[r2SCAN] AlGaN2 (10-10) covered by BeAu: specific interface energy γ_i = 0.74 J m-2